Calculated properties

1. In2GaAs3 in R3, Hf-for-In substitution (Hf_In) (site 2 of 2), 1 in 8: r2SCAN+D3(BJ)-ATM+SOC (remark: doubtful: it includes the strain energy of another functional's geometry) substitution energy E_sub 0.48 eV
2. lutetium oxyselenide (Lu2O2Se) in P63/mmc, neutral vacancy on the Lu sublattice (V_Lu), 30-atom cell: DFT-PBEsol computed largest eigenvalue gap in the neighborhood of the Fermi level 2.226 eV, computed ε(lowest unoccupied) − ε(highest occupied) 0.000 eV
3. In3GaPSb3 in R3m, (11-20) surface, 8.8 Å film: DFT-r2SCAN ionization potential (IP) 4.92 eV
4. Nb2CSe2 in P-3m1, sheet, 2 layers: r2SCAN+D3(BJ) DOS within ~0.2 eV of EF 0.190 states/eV per atom